DFT results

Calculations on an In atom (neighbours O at 2.04, 2.07, 2.11 and 2.11 Å; nearest metal Zn at 3.16 Å; 3.92 Å from the defect) at an O vacancy (charge +2; the missing O was bonded to 3 Ga; nearest metals Ga at 1.7 Å, Ga at 2.1 Å, Ga at 2.7 Å, Ga at 2.7 Å and In at 3.3 Å) in amorphous InGaZnO4 (cooled at 3 K/ps) with r2SCAN ΔSCF (remark: not checked against measurements; a learned potential made the glass; includes a lasting rearrangement of the glass; without the cell's charged background, about 0.2 eV higher per unit of positive charge) yield an In 3d BE shift vs. mean In BE of the defect-free film of 0.24 eV.